First-principles data

- ScCu2TaO6 (space group R3, rhombohedral): DFT-PBEsol (remark: doubtful) electronic density of states near the Fermi level (within about 0.2 eV) 0.427 states/eV per atom, spin polarization near EF -62.62 %, Hill shear modulus 32.71 GPa, Hill Young's modulus EH 92.66 GPa, C11 255.6 GPa, C12 169.5 GPa